Relaxed structures from a DFT study of N substituting for O at the (110) twin boundary in monoclinic HfO2

They can include metastable forms and reference structures, such as a clean host or a free molecule. Learned potentials proposed many of the starting structures, and made any amorphous part.

A periodic cell (Hf108NO215, charge -1), relaxed in r2SCAN:
324
Lattice="9.7484 7.2311 0 -6.1364 7.2311 0 0 0 32.7046" pbc="T T T"
O -1.791 4.404 0.008
O 3.504 4.403 0.009
O -2.332 8.13 0.027
O 2.963 8.13 0.026
O 8.258 8.13 0.027
O 2.662 11.636 0.008
Hf -3.95 6.679 0.058
Hf 1.345 6.679 0.058
Hf 6.64 6.679 0.058
O 1.125 1.127 0.346
O 0.283 8.358 0.346
O 5.578 8.357 0.345
O -0.145 6.217 1.707
O 5.149 6.217 1.707
O -2.807 6.285 1.717
O 2.488 6.284 1.717
O 7.782 6.285 1.717
O 4.308 13.448 1.707
Hf -0.464 0.753 1.834
Hf -1.306 7.984 1.834
Hf 3.99 7.984 1.833
O 2.257 3.231 1.885
O 1.416 10.462 1.884
O 6.711 10.462 1.883
O -0.368 2.813 2.148
Hf -1.414 4.554 2.067
Hf 3.88 4.554 2.069
O -1.209 10.044 2.148
O 4.086 10.044 2.146
Hf 3.039 11.786 2.067
O 1.156 1.011 3.221
O 0.314 8.242 3.221
O 5.609 8.242 3.22
Hf -4.014 6.483 3.451
Hf 1.281 6.483 3.451
Hf 6.575 6.483 3.452
Hf 1.235 3.02 3.63
Hf 0.392 10.252 3.628
Hf 5.688 10.252 3.626
O -2.307 7.757 3.667
O 2.988 7.757 3.665
O 8.283 7.756 3.667
O 0.023 4.762 3.813
O 5.317 4.762 3.814
O 4.476 11.994 3.813
O -2.61 4.74 3.855
O 2.685 4.741 3.857
O 1.843 11.972 3.855
O -0.148 2.55 5.306
O 2.502 2.599 5.276
O -0.99 9.781 5.308
O 1.659 9.83 5.274
O 4.305 9.781 5.303
O 6.955 9.829 5.272
Hf -1.356 4.315 5.532
Hf 3.937 4.315 5.537
O -3.952 6.853 5.455
O 1.342 6.855 5.454
O 6.636 6.856 5.455
Hf 3.096 11.546 5.532
Hf -2.251 8.106 5.693
Hf 3.044 8.106 5.691
Hf 8.339 8.106 5.693
O -1.311 6.323 5.964
O 3.983 6.324 5.963
O 3.142 13.554 5.963
O 0.364 4.564 6.769
O 5.658 4.565 6.771
O 4.815 11.793 6.769
Hf 1.294 2.777 7.06
Hf 0.448 10.006 7.055
Hf 5.745 10.006 7.05
Hf -4.904 6.569 7.242
Hf 0.392 6.569 7.241
Hf 5.685 6.571 7.244
O -2.285 4.008 7.316
O 3.012 4.008 7.324
O 2.165 11.241 7.317
O 0.019 1.105 7.438
O -0.823 8.335 7.438
O 4.471 8.34 7.435
O -3.472 8.285 7.479
O 1.823 8.287 7.478
O 7.118 8.286 7.479
O -3.642 6.125 8.89
O -0.992 6.088 8.928
O 1.653 6.13 8.894
O 4.297 6.101 8.922
O 6.945 6.131 8.899
O 3.458 13.319 8.928
O 1.318 3.169 9.067
Hf -2.207 7.849 9.139
Hf 3.085 7.852 9.137
Hf 8.383 7.853 9.141
O 0.474 10.397 9.066
O 5.773 10.394 9.061
Hf -2.259 4.411 9.338
Hf 2.19 11.644 9.337
Hf 3.035 4.415 9.352
O -1.323 2.628 9.589
O -2.175 9.853 9.595
O 3.133 9.862 9.585
O 0.308 0.856 10.449
O -0.544 8.091 10.457
O 4.753 8.089 10.463
Hf -4.864 6.312 10.694
Hf 0.427 6.313 10.693
Hf 5.725 6.314 10.699
Hf 0.378 2.881 10.873
O -3.183 7.581 10.896
O 2.092 7.615 10.89
O 7.403 7.609 10.9
Hf -0.48 10.118 10.868
Hf 4.827 10.111 10.859
O 4.479 4.645 11.028
O -3.476 4.58 11.091
O -0.837 4.644 11.062
O 1.813 4.593 11.1
O 0.985 11.82 11.094
O 3.623 11.869 11.059
O 1.628 2.426 12.512
O -1.003 2.508 12.581
O -1.846 9.729 12.601
O 0.769 9.721 12.551
O 3.445 9.726 12.575
O 6.068 9.714 12.554
O -4.731 6.565 12.713
O 0.553 6.596 12.712
O 5.873 6.579 12.724
Hf -2.252 4.187 12.774
Hf 3.007 4.197 12.828
Hf 2.208 11.419 12.767
Hf -3.051 7.936 12.894
Hf 2.233 7.932 12.893
Hf 7.541 7.937 12.905
O -2.037 6.184 13.096
O 3.277 6.224 13.071
O 2.411 13.421 13.087
Hf 0.519 2.695 14.381
Hf -0.386 9.877 14.367
Hf 4.91 9.892 14.364
O -3.41 4.158 14.459
N 1.855 4.204 14.471
O 4.551 4.344 14.5
O 1.095 11.345 14.472
O 3.674 11.554 14.49
O -0.806 0.956 14.609
O -0.866 4.296 14.556
Hf -0.47 6.41 14.562
Hf 4.812 6.46 14.556
O -4.273 8.134 14.553
O -1.618 8.184 14.605
O 1.027 8.153 14.564
O 3.659 8.217 14.611
O 6.313 8.162 14.567
Hf 3.971 13.687 14.552
O -2.116 6.165 16.01
O 3.213 6.182 16.034
O 2.351 13.374 16.005
Hf 7.466 7.849 16.243
Hf -3.145 7.878 16.249
Hf -2.522 4.17 16.321
Hf 2.744 4.174 16.298
Hf 2.156 7.859 16.256
O 1.209 2.541 16.424
O -4.806 6.488 16.374
O 0.485 6.51 16.385
O 5.808 6.48 16.368
O 0.348 9.861 16.391
O 5.631 9.878 16.376
Hf 1.92 11.393 16.353
O -1.463 2.477 16.691
O -2.278 9.721 16.652
O 3 9.716 16.681
O -3.692 4.555 18.017
O -1.067 4.624 18.041
O 1.588 4.558 18.007
O 0.76 11.785 18.024
O 3.388 11.855 18.047
O 4.241 4.627 18.073
Hf 0.103 2.85 18.158
O -3.478 7.609 18.232
O 1.81 7.622 18.241
O 7.117 7.609 18.23
Hf -0.75 10.09 18.159
Hf 4.558 10.092 18.161
Hf -5.104 6.285 18.409
Hf 0.184 6.284 18.416
Hf 5.481 6.288 18.409
O -0.841 8.039 18.549
O 4.459 8.042 18.539
O 0.005 0.801 18.555
O -1.535 2.602 19.565
O -2.387 9.832 19.555
O 2.922 9.839 19.563
Hf 2.79 4.365 19.748
Hf -2.501 4.359 19.757
Hf 1.948 11.591 19.767
O 1.081 3.102 20.001
Hf -2.459 7.827 19.958
Hf 2.837 7.831 19.961
Hf 8.132 7.826 19.959
O 0.237 10.331 20.006
O 5.536 10.331 20.004
O -3.91 6.091 20.203
O -1.252 6.07 20.166
O 1.385 6.09 20.202
O 4.038 6.082 20.171
O 6.676 6.092 20.201
O 3.199 13.299 20.171
O -3.74 8.241 21.615
O 1.555 8.242 21.615
O 6.85 8.241 21.616
O -0.245 1.062 21.66
O -1.088 8.293 21.659
O 4.208 8.298 21.662
O -2.57 3.978 21.786
O 2.728 3.977 21.78
O 1.882 11.208 21.79
Hf -5.176 6.524 21.856
Hf 0.119 6.524 21.857
Hf 5.412 6.526 21.856
Hf 1.018 2.742 22.011
Hf 0.172 9.972 22.016
Hf 5.471 9.973 22.016
O 0.08 4.52 22.324
O 5.373 4.521 22.324
O 4.531 11.75 22.324
O -1.607 6.278 23.114
O 3.686 6.279 23.114
O 2.846 13.508 23.115
Hf -2.535 8.066 23.379
Hf 2.76 8.068 23.381
Hf 8.055 8.066 23.38
Hf -1.643 4.272 23.565
Hf 3.65 4.273 23.561
Hf 2.81 11.504 23.568
O -4.257 6.833 23.658
O 1.037 6.835 23.659
O 6.331 6.834 23.659
O -0.431 2.506 23.788
O 2.218 2.554 23.82
O -1.273 9.737 23.788
O 4.022 9.738 23.791
O 1.377 9.783 23.824
O 6.672 9.784 23.823
O -2.915 4.706 25.233
O 2.379 4.707 25.232
O 1.538 11.938 25.234
O -0.269 4.752 25.284
O 5.025 4.751 25.284
O 4.184 11.983 25.285
O -2.576 7.663 25.402
O 2.719 7.663 25.403
O 8.014 7.662 25.402
Hf 0.943 2.987 25.462
Hf 0.101 10.218 25.464
Hf 5.397 10.218 25.464
Hf -4.298 6.427 25.662
Hf 0.997 6.427 25.663
Hf 6.291 6.427 25.662
O 0.906 0.979 25.945
O 0.064 8.21 25.945
O 5.359 8.211 25.946
O -0.743 2.746 26.783
O -1.585 9.977 26.784
O 3.71 9.978 26.785
Hf -1.705 4.521 27.022
Hf 3.59 4.521 27.02
Hf 2.748 11.752 27.023
O 1.908 3.246 27.242
Hf -1.654 7.962 27.19
Hf 3.641 7.962 27.191
Hf 8.936 7.962 27.19
O 1.067 10.477 27.243
O 6.362 10.477 27.244
O -3.102 6.245 27.439
O -0.455 6.198 27.412
O 2.192 6.245 27.439
O 4.84 6.198 27.412
O 7.487 6.245 27.44
O 3.999 13.43 27.412
O 0.56 1.142 28.916
O -2.909 8.362 28.876
O -0.282 8.373 28.916
O 2.386 8.362 28.877
O 5.013 8.373 28.917
O 7.681 8.362 28.876
O -1.82 4.218 29.056
O 3.475 4.218 29.056
Hf -4.362 6.652 29.089
Hf 0.933 6.652 29.09
Hf 6.228 6.652 29.089
O 2.633 11.45 29.057
Hf 1.787 2.901 29.239
Hf 0.945 10.132 29.239
Hf 6.24 10.132 29.239
O 0.79 4.642 29.46
O 6.085 4.642 29.461
O 5.244 11.873 29.46
O -0.621 6.478 30.704
O 4.674 6.477 30.704
Hf -1.754 8.182 30.682
Hf 3.541 8.182 30.682
Hf 8.836 8.182 30.682
O 3.833 13.709 30.704
O -3.311 6.793 30.826
O 1.984 6.793 30.826
O 7.279 6.793 30.826
O 2.986 2.681 30.941
Hf -0.802 4.386 30.889
Hf 4.492 4.386 30.889
O 2.144 9.912 30.942
O 7.439 9.912 30.941
Hf 3.651 11.617 30.889
O 0.348 2.625 30.979
O -0.494 9.856 30.979
O 4.801 9.857 30.979
O 0.813 4.723 32.344
O 6.107 4.723 32.343
O 5.266 11.954 32.344
Hf 1.845 3.03 32.612
Hf 1.003 10.261 32.611
Hf 6.298 10.261 32.611

A periodic cell (Hf108NO215, charge -1), relaxed in r2SCAN:
324
Lattice="9.7484 7.2311 0 -6.1364 7.2311 0 0 0 32.7046" pbc="T T T"
Hf -3.875 6.646 0.102
Hf 1.42 6.646 0.102
Hf 6.716 6.647 0.1
O 1.237 1.117 0.36
O 0.396 8.348 0.36
O 5.691 8.348 0.359
O -0.081 6.29 1.744
O 5.214 6.29 1.743
O 4.373 13.521 1.743
Hf -0.385 0.814 1.8
O -2.733 6.337 1.785
O 2.562 6.337 1.785
O 7.857 6.337 1.784
Hf -1.227 8.045 1.802
Hf 4.069 8.045 1.801
O -0.13 2.926 1.894
O 2.467 3.16 1.879
O -0.971 10.157 1.894
O 4.323 10.157 1.894
O 1.626 10.391 1.878
O 6.921 10.39 1.878
Hf -1.328 4.605 1.986
Hf 3.967 4.606 1.987
Hf 3.125 11.837 1.986
O 1.194 1.069 3.256
O 0.353 8.301 3.256
O 5.648 8.301 3.256
Hf -3.929 6.568 3.467
Hf 1.366 6.567 3.467
Hf 6.661 6.567 3.466
Hf 1.388 3.075 3.606
O -2.252 7.913 3.635
O 3.043 7.912 3.635
O 8.338 7.912 3.634
Hf 0.546 10.307 3.606
Hf 5.841 10.307 3.605
O -2.458 4.779 3.805
O 0.166 4.779 3.77
O 2.837 4.779 3.806
O 5.461 4.779 3.77
O 1.995 12.01 3.805
O 4.62 12.01 3.769
O -0.014 2.63 5.286
O 2.63 2.678 5.261
O -0.855 9.861 5.286
O 1.789 9.909 5.26
O 4.439 9.862 5.285
O 7.084 9.909 5.26
Hf -1.209 4.393 5.499
Hf 4.085 4.392 5.501
O -3.771 6.893 5.46
O 1.523 6.893 5.461
O 6.818 6.893 5.46
Hf 3.244 11.624 5.499
Hf -2.103 8.184 5.671
Hf 3.192 8.184 5.671
Hf 8.487 8.184 5.671
O -1.128 6.414 5.889
O 4.167 6.414 5.889
O 3.326 13.646 5.888
O 0.502 4.642 6.753
O 5.797 4.642 6.753
O 4.955 11.874 6.752
Hf 1.437 2.862 7.037
Hf 0.596 10.093 7.036
Hf 5.891 10.093 7.035
Hf 0.545 6.65 7.234
Hf -4.75 6.651 7.233
Hf 5.839 6.651 7.233
O -2.134 4.1 7.291
O 3.16 4.099 7.293
O 2.318 11.333 7.291
O 0.174 1.182 7.411
O -0.668 8.412 7.412
O 4.627 8.412 7.409
O -3.313 8.371 7.462
O 1.982 8.372 7.461
O 7.277 8.373 7.461
O -3.473 6.219 8.873
O -0.83 6.167 8.906
O 1.821 6.217 8.871
O 4.465 6.169 8.904
O 7.118 6.22 8.871
O 3.624 13.403 8.903
O 1.476 3.271 9.041
O 0.635 10.504 9.039
O 5.93 10.507 9.036
Hf -2.04 7.938 9.13
Hf 3.255 7.939 9.129
Hf 8.55 7.939 9.13
Hf -2.094 4.499 9.316
Hf 3.2 4.501 9.318
Hf 2.36 11.733 9.315
O -1.168 2.711 9.588
O -2.011 9.941 9.586
O 3.284 9.943 9.582
O 4.989 8.192 10.35
O 0.534 0.958 10.361
O -0.308 8.188 10.357
Hf -4.676 6.406 10.676
Hf 0.618 6.403 10.678
Hf 5.913 6.407 10.674
Hf 0.561 2.958 10.848
Hf -0.282 10.19 10.843
Hf 5.013 10.191 10.842
O -2.954 7.629 10.916
O 2.342 7.623 10.914
O 7.639 7.628 10.916
O -0.648 4.727 11.04
O 4.644 4.73 11.039
O 3.805 11.966 11.032
O -3.298 4.676 11.086
O 1.995 4.673 11.086
O 1.153 11.908 11.085
O -0.809 2.494 12.535
O 1.833 2.528 12.505
O -1.651 9.717 12.528
O 0.987 9.747 12.488
O 3.642 9.734 12.508
O 6.286 9.757 12.494
Hf 3.279 4.249 12.745
Hf -2.014 4.253 12.741
O -4.629 6.79 12.681
O 0.658 6.781 12.681
O 5.952 6.809 12.667
Hf 2.439 11.489 12.738
Hf -2.905 8.024 12.941
Hf 2.379 8.034 12.936
Hf 7.676 8.027 12.942
O -1.955 6.259 13.169
O 3.321 6.254 13.176
O 2.489 13.492 13.175
O -0.362 4.476 14.111
O 4.951 4.478 14.073
O 4.104 11.714 14.086
Hf 0.638 2.721 14.306
Hf -0.21 9.94 14.293
Hf 5.08 9.944 14.288
O -3.01 4.019 14.482
O 2.3 4.021 14.501
Hf -0.291 6.51 14.537
Hf 4.982 6.515 14.519
O 1.471 11.201 14.483
Hf 4.176 13.738 14.534
O 3.8 8.308 14.618
O -0.618 1.053 14.662
O -4.097 8.21 14.699
O 1.18 8.194 14.688
O 6.48 8.225 14.709
O -1.473 8.283 14.668
O -1.793 6.135 16.065
O 6.297 6.123 16.124
O 2.716 13.35 16.056
O 0.858 2.946 16.332
O -4.429 6.222 16.285
O 0.871 6.195 16.276
N 3.676 6.19 16.263
O 0.015 10.172 16.326
O 5.299 10.193 16.324
Hf -2.913 7.82 16.37
Hf 2.382 7.811 16.363
Hf 7.729 7.8 16.356
Hf -2.764 4.308 16.468
Hf 2.561 4.347 16.495
Hf 1.691 11.552 16.471
O -1.753 2.577 16.712
O -2.583 9.819 16.73
O 2.707 9.812 16.731
Hf 5.115 6.273 17.857
O -0.401 0.734 18.129
O -1.261 4.611 18.116
O 0.495 11.819 18.143
O 3.159 11.868 18.117
Hf -0.117 2.858 18.15
O 1.391 4.557 18.178
O 4.021 4.554 18.215
O 6.75 7.613 18.156
O 1.482 7.745 18.219
O -3.826 7.762 18.221
O -1.227 7.957 18.185
Hf -0.946 10.079 18.174
Hf 4.313 10.118 18.169
O 5.835 11.804 18.162
Hf -5.293 6.295 18.312
Hf 0.015 6.284 18.32
O 4.092 8.03 18.281
O -1.73 2.564 19.566
O -2.533 9.805 19.64
O 2.751 9.854 19.617
Hf -2.698 4.321 19.823
Hf 1.707 11.616 19.822
Hf 2.599 4.335 19.852
Hf 7.799 7.776 19.919
O 0.892 2.974 20.003
Hf -2.737 7.817 19.959
Hf 2.576 7.843 19.956
O 0.079 10.201 19.998
O 5.358 10.247 20.005
O -1.5 6.133 20.123
O 1.097 6.135 20.149
O 2.995 13.396 20.091
O -4.17 6.136 20.15
O 3.739 6.129 20.192
O 6.531 6.081 20.297
O -0.502 1.045 21.644
O -3.97 8.222 21.621
O 1.331 8.215 21.626
O 6.609 8.264 21.598
O -1.325 8.273 21.654
O 3.967 8.291 21.653
O -2.837 4.009 21.817
O 2.437 3.996 21.838
Hf -5.423 6.523 21.841
Hf -0.121 6.516 21.849
Hf 5.175 6.506 21.791
O 1.626 11.205 21.82
Hf 0.765 2.709 22.03
Hf -0.057 9.946 22.029
Hf 5.227 9.951 22.023
O -0.194 4.493 22.253
O 5.102 4.483 22.256
O 4.269 11.738 22.26
O -1.826 6.263 23.119
O 3.474 6.26 23.134
O 2.625 13.493 23.106
Hf 2.548 8.041 23.377
Hf 7.821 8.047 23.355
Hf -2.758 8.05 23.383
Hf -1.86 4.257 23.58
Hf 3.441 4.263 23.582
O 6.11 6.812 23.631
Hf 2.594 11.488 23.573
O -4.483 6.814 23.652
O 0.818 6.804 23.653
O -0.648 2.495 23.78
O 1.998 2.528 23.83
O -1.486 9.721 23.788
O 3.809 9.73 23.785
O 1.158 9.762 23.829
O 6.453 9.773 23.822
O -3.127 4.695 25.236
O 2.169 4.691 25.24
O 1.328 11.924 25.232
O -0.478 4.744 25.274
O 4.82 4.741 25.277
O 3.975 11.977 25.276
O -2.777 7.639 25.397
O 2.514 7.644 25.399
O 7.813 7.642 25.382
Hf 0.739 2.977 25.479
Hf -0.101 10.207 25.478
Hf 5.19 10.211 25.477
Hf 6.09 6.418 25.639
Hf -4.502 6.413 25.661
Hf 0.796 6.412 25.663
O 5.165 8.206 25.947
O 0.712 0.973 25.954
O -0.13 8.202 25.954
O -0.977 2.729 26.738
O -1.816 9.959 26.743
O 3.481 9.962 26.743
Hf -1.908 4.514 27.023
Hf 3.389 4.514 27.025
Hf 2.544 11.746 27.02
Hf -1.853 7.955 27.184
Hf 3.442 7.955 27.182
Hf 8.732 7.954 27.174
O 1.678 3.273 27.27
O 0.839 10.503 27.268
O 6.132 10.505 27.268
O -3.288 6.239 27.443
O -0.644 6.187 27.41
O 2.008 6.238 27.445
O 4.65 6.19 27.405
O 7.301 6.241 27.432
O 3.808 13.42 27.408
O 0.367 1.182 28.898
O -3.11 8.39 28.857
O -0.473 8.412 28.9
O 2.187 8.39 28.857
O 4.823 8.413 28.898
O 7.48 8.389 28.852
O -1.953 4.152 29.049
O 3.341 4.152 29.05
O 2.498 11.387 29.048
Hf -4.559 6.663 29.086
Hf 0.738 6.662 29.087
Hf 6.033 6.662 29.079
Hf 1.629 2.892 29.277
Hf 0.789 10.125 29.276
Hf 6.082 10.124 29.276
O 0.668 4.654 29.508
O 5.962 4.654 29.504
O 5.121 11.886 29.507
O -0.875 6.45 30.53
O 4.421 6.451 30.527
O 3.579 13.682 30.53
Hf -1.902 8.201 30.636
Hf 3.394 8.201 30.635
Hf 8.687 8.201 30.632
O -3.531 6.879 30.826
O 1.765 6.878 30.827
O 7.058 6.879 30.823
Hf -0.965 4.4 30.879
Hf 4.33 4.401 30.879
Hf 3.488 11.632 30.878
O 0.199 2.631 31.017
O 2.831 2.7 31.027
O -0.641 9.863 31.017
O 1.99 9.932 31.026
O 4.653 9.863 31.017
O 7.284 9.931 31.026
O 0.597 4.777 32.39
O 5.893 4.777 32.388
O 5.051 12.008 32.389
Hf 1.676 3.098 32.689
O -2.033 4.613 32.669
O 3.262 4.614 32.669
O -2.21 8.013 32.689
O 3.085 8.013 32.689
O 8.38 8.012 32.687
Hf 0.835 10.329 32.688
Hf 6.129 10.329 32.688
O 2.421 11.845 32.669

A periodic cell (Hf108NO215, charge -1), relaxed in r2SCAN:
324
Lattice="9.7484 7.2311 0 -6.1364 7.2311 0 0 0 32.7046" pbc="T T T"
O -1.828 4.43 0.049
O 3.467 4.429 0.049
Hf -3.965 6.689 0.112
Hf 1.329 6.69 0.111
Hf 6.624 6.69 0.111
O -2.343 8.13 0.07
O 2.951 8.131 0.069
O 8.247 8.13 0.069
O 2.626 11.659 0.051
O 1.112 1.138 0.39
O 0.27 8.369 0.391
O 5.565 8.37 0.389
O -0.162 6.233 1.753
O 5.132 6.233 1.752
O -2.823 6.298 1.768
O 2.472 6.299 1.767
O 7.766 6.298 1.767
O 4.291 13.463 1.753
Hf -0.479 0.768 1.878
O 2.248 3.239 1.928
Hf -1.321 8 1.88
Hf 3.974 8 1.878
O 1.406 10.471 1.931
O 6.702 10.47 1.928
Hf -1.43 4.569 2.11
Hf 3.866 4.568 2.109
Hf 3.022 11.8 2.112
O -0.375 2.831 2.176
O -1.217 10.062 2.179
O 4.079 10.063 2.176
O 1.139 1.026 3.264
O 0.296 8.257 3.267
O 5.592 8.258 3.264
Hf -4.03 6.499 3.501
Hf 1.265 6.499 3.498
Hf 6.56 6.5 3.498
Hf 1.222 3.035 3.671
O -2.323 7.775 3.711
O 2.97 7.779 3.708
O 8.268 7.776 3.709
Hf 0.38 10.266 3.678
Hf 5.674 10.267 3.671
O -2.623 4.754 3.897
O 0.009 4.775 3.854
O 2.672 4.755 3.896
O 5.305 4.776 3.852
O 1.83 11.987 3.9
O 4.462 12.007 3.855
O -0.161 2.564 5.347
O 2.488 2.612 5.313
O -1.006 9.799 5.348
O 1.648 9.848 5.32
O 4.293 9.798 5.344
O 6.943 9.845 5.315
O -3.966 6.871 5.501
O 1.331 6.87 5.499
O 6.625 6.875 5.497
Hf -1.367 4.331 5.574
Hf 3.927 4.333 5.574
Hf 3.083 11.562 5.578
Hf -2.263 8.123 5.739
Hf 3.029 8.126 5.736
Hf 8.327 8.121 5.737
O -1.324 6.338 6.003
O 3.973 6.344 6
O 3.128 13.57 6.009
O 0.354 4.58 6.805
O 5.651 4.586 6.801
O 4.808 11.812 6.807
Hf 1.28 2.789 7.093
Hf 0.435 10.028 7.115
Hf 5.733 10.023 7.092
Hf -4.916 6.584 7.292
Hf 0.379 6.586 7.285
Hf 5.672 6.589 7.285
O -2.293 4.021 7.36
O 3 4.022 7.354
O 2.164 11.253 7.366
O 0.005 1.121 7.482
O -3.484 8.302 7.523
O -0.835 8.349 7.476
O 1.811 8.302 7.524
O 7.106 8.303 7.524
O 4.458 8.36 7.476
O -3.65 6.144 8.936
O 1.645 6.143 8.931
O 6.938 6.15 8.939
O -1 6.097 8.969
O 4.292 6.115 8.951
O 3.448 13.334 8.979
O 1.3 3.187 9.097
O 0.455 10.438 9.103
O 5.755 10.424 9.1
Hf -2.213 7.87 9.186
Hf 3.078 7.866 9.179
Hf 8.373 7.864 9.183
Hf -2.273 4.433 9.377
Hf 3.028 4.429 9.376
Hf 2.165 11.653 9.388
O -1.344 2.643 9.64
O -2.183 9.871 9.625
O 3.111 9.871 9.648
O 0.305 0.878 10.487
O -0.517 8.104 10.463
O 4.764 8.11 10.481
Hf 0.429 6.326 10.733
Hf 5.715 6.327 10.735
Hf -4.869 6.334 10.751
Hf 0.364 2.897 10.899
O -3.185 7.598 10.948
O 2.123 7.582 10.946
O 7.401 7.61 10.949
Hf 4.823 10.125 10.9
Hf -0.511 10.116 10.964
O -3.483 4.604 11.14
O 1.809 4.586 11.13
O -0.842 4.659 11.108
O 4.435 4.692 11.069
O 3.611 11.883 11.112
O 0.958 11.844 11.157
O -1.018 2.501 12.624
O 1.588 2.486 12.587
O 0.852 9.707 12.561
O 3.475 9.72 12.625
O 6.075 9.726 12.585
N -1.81 9.751 12.66
Hf -2.239 4.214 12.807
Hf 3.063 4.172 12.799
O -4.769 6.604 12.763
O 0.55 6.596 12.757
O 5.829 6.612 12.768
Hf 2.22 11.419 12.806
Hf 2.231 7.939 12.945
Hf 7.514 7.945 12.947
Hf -3.033 8.007 12.946
O -2.061 6.22 13.155
O 3.246 6.203 13.165
O 2.375 13.433 13.158
Hf -0.426 9.885 14.328
Hf 0.456 2.666 14.396
Hf 4.911 9.893 14.387
O -3.349 4.114 14.516
O 1.937 4.117 14.511
O -0.753 4.343 14.499
O 1.088 11.33 14.505
O 3.703 11.573 14.492
O 4.523 4.361 14.645
Hf -0.495 6.456 14.599
Hf 4.781 6.458 14.613
O -4.276 8.175 14.622
O 0.994 8.163 14.605
O 6.303 8.174 14.627
Hf 3.962 13.691 14.585
O -0.802 0.985 14.665
O -1.635 8.196 14.734
O 3.637 8.232 14.676
O 2.324 13.374 16.044
O -2.127 6.132 16.058
O 3.154 6.185 16.073
Hf -3.145 7.842 16.301
Hf 7.443 7.841 16.304
Hf 2.113 7.881 16.302
O 1.117 2.679 16.427
Hf -2.589 4.168 16.42
Hf 2.742 4.182 16.388
O -4.817 6.475 16.414
O 0.468 6.489 16.424
O 5.773 6.497 16.429
O 5.563 9.909 16.433
Hf 1.849 11.393 16.408
O 0.298 9.867 16.459
O -1.515 2.488 16.735
O 2.942 9.734 16.741
O -2.368 9.714 16.769
O -3.742 4.565 18.09
O -1.108 4.63 18.102
O 1.565 4.571 18.075
O 4.194 4.634 18.1
O 0.711 11.807 18.084
O 3.339 11.868 18.104
Hf 0.06 2.869 18.207
Hf -0.785 10.089 18.206
Hf 4.503 10.101 18.218
O -3.525 7.616 18.286
O 1.762 7.636 18.289
O 7.067 7.627 18.286
Hf -5.151 6.296 18.459
Hf 0.149 6.293 18.462
Hf 5.439 6.299 18.464
O -0.047 0.813 18.572
O -0.891 8.036 18.587
O 4.408 8.049 18.587
O -1.575 2.614 19.617
O -2.419 9.841 19.625
O 2.875 9.848 19.621
Hf -2.544 4.368 19.826
Hf 2.753 4.367 19.812
Hf 1.906 11.604 19.82
Hf -2.502 7.835 20.011
Hf 2.791 7.837 20.011
Hf 8.089 7.84 20.012
O 1.04 3.104 20.051
O 0.2 10.335 20.055
O 5.493 10.335 20.059
O -1.296 6.079 20.22
O 3.998 6.085 20.215
O 3.157 13.319 20.216
O -3.956 6.101 20.255
O 1.342 6.102 20.253
O 6.635 6.105 20.254
O -0.287 1.072 21.708
O -3.782 8.251 21.667
O -1.128 8.299 21.71
O 1.513 8.252 21.666
O 4.165 8.302 21.71
O 6.809 8.253 21.666
O -2.616 3.988 21.844
O 2.677 3.991 21.839
O 1.836 11.223 21.842
Hf -5.218 6.534 21.91
Hf 0.077 6.532 21.909
Hf 5.37 6.534 21.91
Hf 0.974 2.75 22.066
Hf 0.13 9.98 22.066
Hf 5.425 9.979 22.071
O 0.033 4.526 22.369
O 5.327 4.528 22.369
O 4.486 11.759 22.371
O -1.649 6.286 23.165
O 3.645 6.287 23.164
O 2.804 13.519 23.164
Hf -2.576 8.074 23.431
Hf 2.718 8.075 23.431
Hf 8.013 8.076 23.431
Hf -1.684 4.281 23.621
Hf 3.609 4.281 23.616
Hf 2.768 11.513 23.619
O -4.298 6.841 23.709
O 0.997 6.841 23.708
O 6.291 6.842 23.708
O -0.471 2.514 23.837
O -1.314 9.746 23.836
O 3.981 9.746 23.838
O 2.178 2.561 23.871
O 1.336 9.792 23.872
O 6.631 9.791 23.875
O -2.956 4.716 25.282
O 2.339 4.716 25.281
O -0.309 4.761 25.332
O 4.985 4.761 25.331
O 1.497 11.948 25.281
O 4.144 11.992 25.332
Hf 0.904 2.995 25.514
O -2.616 7.672 25.451
O 2.679 7.672 25.451
O 7.974 7.671 25.451
Hf 0.061 10.227 25.514
Hf 5.356 10.227 25.516
Hf -4.338 6.435 25.714
Hf 0.957 6.435 25.713
Hf 6.252 6.435 25.713
O 0.867 0.989 25.993
O 0.025 8.22 25.992
O 5.32 8.22 25.993
O -0.785 2.755 26.827
O -1.627 9.986 26.827
O 3.668 9.986 26.828
Hf -1.744 4.531 27.071
Hf 3.55 4.53 27.07
Hf 2.709 11.762 27.071
Hf -1.693 7.972 27.239
Hf 3.602 7.972 27.239
Hf 8.897 7.972 27.239
O 1.868 3.257 27.292
O 1.026 10.489 27.292
O 6.321 10.489 27.293
O -0.493 6.208 27.458
O 4.802 6.208 27.458
O -3.14 6.254 27.488
O 2.155 6.254 27.488
O 7.45 6.254 27.488
O 3.96 13.439 27.459
O -2.949 8.375 28.921
O 2.346 8.375 28.921
O 7.641 8.375 28.921
O 0.521 1.156 28.96
O -0.32 8.387 28.96
O 4.975 8.387 28.96
O -1.853 4.223 29.102
O 3.442 4.223 29.102
Hf -4.401 6.663 29.138
Hf 0.894 6.663 29.138
Hf 6.189 6.663 29.138
O 2.6 11.454 29.102
Hf 1.752 2.909 29.289
Hf 0.91 10.14 29.29
Hf 6.205 10.14 29.29
O 0.758 4.653 29.508
O 6.053 4.653 29.508
O 5.212 11.884 29.508
O -0.664 6.485 30.731
O 4.63 6.485 30.732
Hf -1.789 8.193 30.725
Hf 3.506 8.193 30.725
Hf 8.801 8.193 30.725
O 3.788 13.716 30.73
Hf -0.836 4.397 30.934
Hf 4.459 4.397 30.934
O -3.352 6.811 30.872
O 1.944 6.81 30.872
O 7.239 6.81 30.872
Hf 3.616 11.628 30.934
O 0.314 2.636 31.026
O 2.952 2.691 30.993
O -0.527 9.867 31.027
O 2.11 9.923 30.993
O 4.767 9.867 31.026
O 7.405 9.923 30.993
O 0.776 4.739 32.39
O 6.072 4.738 32.39
O 5.23 11.97 32.389
Hf 1.811 3.048 32.661
Hf 0.97 10.28 32.663
Hf 6.264 10.28 32.661
